Simulation summary

[EAM (force field)] Ni2Co7 (Immm): K_0 = 178 GPa